- Ga/Lu co-doped rocksalt AlN with 12.5% Ga and 12.5% Lu on the cation sites, zero stress, one Al36Ga6Lu6N48 special quasirandom structure (SQS): r²SCAN+rVV10 effective coordination number of Al 5.8, mean bond length of Al 2.050 Å, effective coordination number of Lu 5.9, mean bond length of Lu 2.214 Å, effective coordination number of Ga 5.8, mean bond length of Ga 2.096 Å
- P-doped layered hexagonal Al0.67Sc0.33N, held flat, with P on 2.08% of anion sites, zero stress, one Al32Sc16PN47 special quasirandom structure (SQS): r²SCAN+rVV10 effective coordination number of Al 4.4, mean bond length of Al 1.971 Å, effective coordination number of Sc 4.8, mean bond length of Sc 2.116 Å, effective coordination number of N 4.4, mean bond length of N 2.010 Å
- iron-doped AlN, rocksalt phase, doping level 16.7% of cation sites, zero stress, one Al40Fe8N48 special quasirandom structure (SQS): r²SCAN+rVV10 (remark: an electronic state is unsure) effective coordination number of Al 6.0, mean bond length of Al 2.026 Å, effective coordination number of Fe 6.0, mean bond length of Fe 2.086 Å, effective coordination number of N 6.0, mean bond length of N 2.034 Å
- zb-AlN:Sr,Si with Sr on 8.33% and Si on 8.33% of cation sites, zero stress, one Al40Sr4Si4N48 special quasirandom structure (SQS): r²SCAN+rVV10 effective coordination number of Al 3.9, mean bond length of Al 1.899 Å, effective coordination number of Si 3.9, mean bond length of Si 1.786 Å, effective coordination number of Sr 4.0, mean bond length of Sr 2.340 Å
- h-BN-like Al0.67Sc0.33N with 16.7% Y substitution on the cation sublattice, layers constrained to be planar, wz (0001) in-plane lattice, ε_∥ = -2%, 1 SQS, Al24Sc16Y8N48: r²SCAN+rVV10 effective coordination number of Al 3.4, mean bond length of Al 1.866 Å, effective coordination number of Sc 4.3, mean bond length of Sc 2.079 Å, effective coordination number of Y 4.5, mean bond length of Y 2.215 Å
- AlN, layered hexagonal, buckling suppressed by constraint, cation-site dopants Li (16.7%) and Ta (16.7%), zero stress, one Al32Li8Ta8N48 special quasirandom structure (SQS): r²SCAN+rVV10 effective coordination number of Al 4.3, mean bond length of Al 1.936 Å, effective coordination number of Li 4.2, mean bond length of Li 2.068 Å, effective coordination number of Ta 4.5, mean bond length of Ta 1.995 Å
- zb-Al0.67Sc0.33N:Ca,Ti with Ca on 2.08% and Ti on 2.08% of cation sites, zero stress, one Al30Sc16TiCaN48 special quasirandom structure (SQS): r²SCAN+rVV10 effective coordination number of Al 4.0, mean bond length of Al 1.913 Å, effective coordination number of Sc 4.0, mean bond length of Sc 2.074 Å, effective coordination number of Ca 4.0, mean bond length of Ca 2.243 Å
- AlN, layered hexagonal, buckling suppressed by constraint, cation-site dopants Mg (8.33%) and Zr (8.33%), wz (0001) in-plane lattice, ε_∥ = -1%, 1 SQS, Al40Mg4Zr4N48: r²SCAN+rVV10 effective coordination number of Al 3.4, mean bond length of Al 1.813 Å, effective coordination number of Mg 3.9, mean bond length of Mg 1.965 Å, effective coordination number of Zr 4.0, mean bond length of Zr 2.008 Å
- aluminum and yttrium co-doped monoclinic HfO2 (P21/c) on 3.12% and 3.12% of cation sites respectively, with 1.56% of O sites vacant for charge compensation, zero stress, one Hf30AlYO63 special quasirandom structure (SQS): r²SCAN+rVV10 effective coordination number of Al 4.9, mean bond length of Al 1.907 Å, effective coordination number of Hf 6.7, mean bond length of Hf 2.123 Å, effective coordination number of Y 6.7, mean bond length of Y 2.250 Å